low-density a-InGaZnO₄ (ρ = 5.24 g/cm³), hydroxyl's O at interstitial H (charge +1); LAK with a full core hole on r2SCAN geometries (remark: such values missed their lab check; a learned potential made the glass; some sites aren't minima in HSE06; some sites include a lasting rearrangement of the glass); mean change in the O K-edge absorption threshold of each atom on introducing the defect, over the 3 O atoms bonded to 1 In, 1 Ga and 1 Zn 1.86 eV; shift of the O K-edge absorption onset relative to the same atom without the defect, mean over the 3 sites bonded to 3 Zn 1.97 eV; first-moment (centroid) shift ΔE of the O K-edge absorption versus the same atom in the defect-free host, mean for 36 sites 0.85 eV; O K-edge absorption centroid shift relative to the same atom without the defect, minimum over 36 sites 0.48 eV; ΔE_centroid (O K-edge XAS, same atom with defect minus without, max over 36 sites) 1.45 eV